DFT (LDA) run on triclinic S1 Sb6 Se3 Te5 (P1), neutral missing selenium atom (v(Se)) (site 2 of 3), periodic cell with 30 atoms finished: calculated widest DOS gap near the Fermi level EF = 0.227 eV, calculated ε(lowest unoccupied) − ε(highest occupied) = 0.227 eV
DFT-HSE06 run on monoclinic I1 S2 Sb1 Sr1(110) surface (P2₁/m), thickness t = 12.6 Å finished: valence band maximum below the vacuum level = 6.46 eV
optB88-vdW run on monoclinic Ge5 Se3 Sn3 Te5 (Pm), neutral antisite selenium on the tin sublattice (Se(Sn)) (site 2 of 3), pure-element reservoirs, 32-atom supercell (remark: doubtful: it includes the strain energy of another functional's geometry) finished: ΔEf = 0.91 eV
DFT-r2SCAN run on tetragonal Pd1 Rh2 Sb1 (I4/mmm), neutral missing rhodium atom (v(Rh)), periodic cell with 32 atoms finished: average outward relaxation of the first-neighbor shell around the defect = -0.064 Å, largest displacement of a host atom = 0.255 Å
DFT-r2SCAN run on Ga1 In1 Te1, (11-20) film, thickness ≈ 8 Å finished: E_vac − EF = 3.85 eV
B1WC run on ZrVI6 (P-31m) (remark: not the ground state) finished: largest on-site spin moment = 2.532 μB
DFT-HSE06 run on NbPd7 (I4/mmm), (100) surface, 9.8 Å film (remark: doubtful: it includes the strain energy of another functional's geometry) finished: E_surf = 1.80 J m⁻²
vdW-DF3-opt2 run on tetragonal ordered Rb₀.₅Li₀.₅Cl (P4/nmm), neutral lithium self-interstitial (Liᵢ), periodic cell with 32 atoms finished: calculated widest DOS gap near the Fermi level EF = 4.593 eV, calculated ε(lowest unoccupied) − ε(highest occupied) = 0.000 eV
vdW-DF-cx run on ScPt2Si (Cmcm) finished: DOS near EF (about ±0.2 eV) = 0.289 states/eV per atom
DFT-r2SCAN run on trigonal S3 Se3 Te2 Zn8 (P3m1), neutral missing zinc atom (v(Zn)) (site 4 of 8), periodic cell with 48 atoms finished: average outward relaxation of the first-neighbor shell around the defect = 0.055 Å, largest displacement of a host atom = 0.168 Å
PBEsol+DMFT run on cubic Al2 Mn1 V1(110) surface (F4̄3m), thickness t = 12.4 Å finished: maximum dynamically screened moment of a d shell in the paramagnetic state = 1.943 μB, largest instantaneous d-shell moment m_inst = 2.689 μB, quasiparticle mass enhancement 1/Z = 2.586
r2SCAN+SOC run on Pd3In (Pm-3m), Sn substituting for In, 1 in 8 finished: DOS near EF (about ±0.4 eV) = 0.685 states/eV per atom
r2SCAN+SOC run on cubic La4 Po1 Te3 (Pm3̄m), neutral missing polonium atom (v(Po)), pure-element reservoirs, 32-atom supercell (remark: doubtful: it includes the strain energy of another functional's geometry) finished: ΔEf = 3.41 eV
DFT-PBEsol run on TiNb5Co16Al2 (Fmmm) (remark: doubtful: the average over energy may be far from the value at the Fermi level itself, and can even change the other way) finished: DOS near EF (about ±0.4 eV) = 0.850 states/eV per atom
DFT-PBEsol run on rhombohedral F5 H3 Lu8 O8 (R3m) finished: mean electronic dielectric constant ε∞ = 3.994, long-wavelength refractive index n∞ averaged over polarisation directions = 1.998, refractive index difference ne − no = -0.040
DFT-r2SCAN run on trigonal Sc1 Zn8 Zr3 (P3m1), neutral antisite zinc on the zirconium sublattice (Zn(Zr)) (next to 3 Sc, 12 Zn and 1 Zr), pure-element reservoirs, 36-atom supercell finished: ΔEf = 0.20 eV